Computed values

Compound, System, Functional, Remark, "Change in ionisation energy from the bare film (from the bulk band edge, mean of both faces) [eV]"
vacuum-separated Hf₀.₅Zr₀.₅O₂ (011) slab containing 8 cation planes and constructed from the non-centrosymmetric orthorhombic structure (space group Pca2_1), "polar axis c, Hf and Zr in alternate planes, with 1 × (Cl⁻ added on the positive face and H⁺ added on the negative face) per 37 Å² cell", r²SCAN+rVV10, not checked against measurements; the bare film is only metastable; sensitive to the arrangement of H, 1.22